Calculated properties

compound; space group; case; method; remark; density of states within about 0.2 eV of the Fermi level [states/eV per atom]
PtSSe; C2/m; (010)-plane biaxial strain: +4.5%; LDA; doubtful: the result may owe much to the strain of another method's geometry; 0.157
NbWO5; I4mm; -; PBEsol; -; 0.276